First-principles data

Task: estimate the HSE06 result for the Si<sub>Zr</sub>–Ca<sub>Zr</sub> pair in monoclinic zirconia (charge -1, spin 1/2, about C1 symmetry, nucleus: Zr with 7 O at 2.07 to 2.28 Å, 2.18 Å from the atom with the most spin) (remark: this charge is never the stable one; the isotropic part is numerically unsure by about 3 MHz; the isotropic part lacks core polarization).
Answer: isotropic component of the ⁹¹Zr hyperfine tensor 4.43 MHz

Q: What does r²SCAN on HSE06 geometries give for the Vac<sub>O</sub>–Y<sub>Hf</sub> pair in HZO (HfZrO<sub>4</sub>) (Pc) (polar orthorhombic phase, Hf and Zr in alternate (001) planes, charge 0, spin 1/2, on the O site with 2 Hf and 1 Zr at a mean 2.11 Å, about C1 symmetry, nucleus: Zr with 7 O at 2.04 to 2.28 Å, 3.54 Å from the atom with the most spin) (remark: the isotropic part is numerically unsure by about 3 MHz; the isotropic part lacks core polarization; in a test radical the isotropic part was over 25% off the all-electron value)?
A: The isotropic component of the ⁹¹Zr hyperfine tensor is -11.4 MHz.

Task: estimate the PBEsol on HSE06 geometries result for the F<sub>O</sub>–F<sub>O</sub> pair in zircon (ZrSiO<sub>4</sub>) (charge +1, spin 1/2, about C2 symmetry, nucleus: Zr with 6 O at 2.14 to 2.33 Å and 2 F at 2.32 Å, with the most spin) (remark: hardly checked against measurements for such a metal; this charge is never the stable one; much of the isotropic part may be the PAW potential's error; the isotropic part is numerically unsure by about 3 MHz; the orbital term is left out, and may be large; the isotropic part lacks core polarization).
Answer: isotropic component of the ⁹¹Zr hyperfine tensor 107 MHz